Computed values

hexagonal LaMgCu2 in P6_3/mmc | r2SCAN meta-GGA | magnetization M: 0.00 μB per atom
LiAuSe in Cmcm | r²SCAN+rVV10 | mass density: 7.21 g/cm³ | energy above the lowest-energy combination of other phases: 96 meV per atom | cohesive energy per atom: 3.36 eV atom⁻¹
Rb3NaF4 in R-3m | r2SCAN meta-GGA | ion-clamped dielectric constant: 2.03 | min. optical phonon freq.: 54 cm⁻¹ | frequency of the highest optical mode at the Γ point (LO–TO splitting included): 320 cm⁻¹ | Na Einstein frequency (other atoms held fixed): 153 cm⁻¹
cubic MgPtIn2 in Fm-3m | r²SCAN, from the optical spectrum | Drude plasma frequency: 6.03 eV
ScRu2NbTe2 in P-4m2 | r2SCAN meta-GGA | magnetization M: 0.00 μB per atom
orthorhombic LiSCN in Pmmn | r²SCAN, of the electrons alone, at long wavelengths | birefringence δ: 0.484 | RI: 1.834
tetragonal PbAlI5 in I-4 | r²SCAN+rVV10, averaged at 300 K | ⟨mh*⟩: 0.34 m_e
orthorhombic CaC in Cmcm | r2SCAN meta-GGA | computed bandgap energy: 0.00 eV
trigonal Ni2H3 in P-3m1 | r2SCAN meta-GGA | formation energy: 0.03 eV atom⁻¹
tetragonal Mn2ZnAs2 in P-4m2 | HSE06 hybrid DFT | computed bandgap energy: 0.37 eV
trigonal Hg3As4O12 in P-31m | r2SCAN meta-GGA | electron effective mass for density of states calculations: 0.23 m_e | minimum directional electron effective mass: 0.18 m_e | effective electron mass mn* in the direction of largest mass: 0.26 m_e | energy separation to the next conduction band at the CBM: 2.43 eV | valence-band DOS effective mass: 2.82 m_e | smallest principal effective mass of holes: 0.61 m_e
monoclinic CaNbVO6 in Cm | r²SCAN, of the electrons alone | birefringence δ: 0.301 | RI: 2.109